Calculations on cubic Tl₂SiF₆ [Fm3̄m] ((111) in-plane biaxial strain of -3%) with PBEsol (remark: doubtful) yield a static permittivity of 11.9. Calculations on rhombohedral InBN₂ [R3m] with PBE (remark: doubtful) yield a static permittivity of 76.6.